First-principles data

wurtzite SiGe [P63mc], -1.5% uniaxial strain along [1-100]
functional: DFT-LDA
cell volume per atom: 20.4 Å³ per atom

Na3SrYSe4 [P-43m], on the lattice of Na3CaYSe4
functional: HSE06@PBE
computed band gap: 3.37 eV